Simulation summary

## Tl2ZnI3Cl (space group P21)
PBE0 results
remark: doubtful: it includes the strain energy of another functional's geometry
energy of mixing from Tl2ZnI4 and Tl2ZnCl4 in the P21 structure: 2.540 meV/atom